Simulation summary

- ordered CdSe0.5Te0.5 (space group R3m, No. 160): Stillinger-Weber (force field) shear modulus (Hill average) 24.21 GPa, Young's modulus (Hill average) 62.06 GPa, elastic constant C11 81.47 GPa, elastic constant C12 31.41 GPa, elastic constant C13 28.72 GPa, elastic constant C33 86.11 GPa
- LuNb2Al4 (space group I4/mmm): LDA+U volume 17.6 Å³ per atom
- Bi2Ag2NaRb3 (space group Pm, No. 6): optB88-vdW formation energy -0.38 eV per atom
- ZnLiBN2 (space group I-4m2, No. 119): HSE06 hybrid DFT mean electron effective mass 0.45 electron masses
- Ta5WCo6 (space group Immm), on the lattice of Ta5WMo6: r2SCAN meta-GGA longitudinal speed of sound in a polycrystal 4.153 km/s, transverse speed of sound in a polycrystal 2.389 km/s, elastic Debye temperature 310.5 K
- WNbTi2C3 (space group Cm, No. 8): DFT-LDA (remark: doubtful: the average over energy may be far from the value at the Fermi level itself, and can even change the other way) density of states within about 0.2 eV of the Fermi level 0.394 states/eV per atom
- C7H4BrNO (space group P2_1, No. 4): DFT-LDA (remark: doubtful) mean electron effective mass 5.75 electron masses
- ScAgMgSe3 (space group Cm, No. 8), constrained to the MgAgGaSe3 lattice: r2SCAN0 computed smallest direct gap 3.678 eV
- Al3GaN3Sb (space group Cm, No. 8): AM05 density of states within about 0.2 eV of the Fermi level 0.280 states/eV per atom
- CuCs5As2 (space group R-3m, No. 166): MACE-MPA-0 (machine-learned potential) lowest optical phonon at the zone centre (negative if imaginary) 19.86 cm⁻¹
- BaGe3Te4 (space group Pm, No. 6), under biaxial strain of +1.5% in the (100) plane, other dimensions fixed: HSE06 hybrid DFT computed band gap 0.89 eV
- Mo2NbO6 (space group P4_2/mnm, No. 136), (100)-plane biaxial strain: +3%: OFR2 density of states within about 0.4 eV of the Fermi level 0.372 states/eV per atom
- SiI3 (space group R-3, No. 148): rev-vdW-DF2 mean electron effective mass 0.91 electron masses
- MoRu (space group Pm-3m): AM05+SOC net magnetic moment 0.09 μB per atom
- Sc4AgMg2In (space group R-3m): SOGGA volume 21.2 Å³ per atom
- CuCoBa4Si6 (space group Fmm2, No. 42): HSE06 hybrid DFT (remark: doubtful) volume 25.4 Å³ per atom
- Ru4La2GeSb3 (space group P-4m2, No. 115), constrained to the La2Ni4GeSb3 lattice: HSE06 hybrid DFT (remark: doubtful) density of states within about 0.2 eV of the Fermi level 0.470 states/eV per atom
- In4La3Ge2 (space group C2/m, No. 12): DFT (PBEsol) formation energy -0.59 eV per atom
- Ni8LaCaSr2 (space group R3m, No. 160), under an applied pressure of 4 GPa: r2SCAN meta-GGA lattice constant a 5.081 Å, lattice constant c 24.93 Å, density 7.362 g/cm³, mean distance to the nearest neighbour 2.668 Å, shortest distance from Ca to its first shell of neighbours 2.956 Å, longest distance from Ca to its first shell of neighbours 3.086 Å
- zinc-blende MgTe, (110)-plane biaxial strain: +0.5%: PET-MAD-S 1.6 (machine-learned potential) energy relative to the unstrained cell 0.340 meV/atom, mean in-plane stress, positive in tension 0.303 GPa
- Ag2Au8NbTa (space group P4/mmm, No. 123), +1.5% strain along [001], no Poisson relaxation: r2SCAN meta-GGA density of states within about 0.4 eV of the Fermi level 0.448 states/eV per atom
- Co3Cr (space group Pm-3m, No. 221): BEEF-vdW volume 10.6 Å³ per atom
- Ni2GeSi (space group P21/m), +1% biaxial strain in the (001) plane: PET-OMAD-S (machine-learned potential) volume 12.6 Å³ per atom
- ordered In0.5Ga0.5Se (space group P3m1, No. 156): r2SCAN+D3(BJ) formation energy -0.64 eV per atom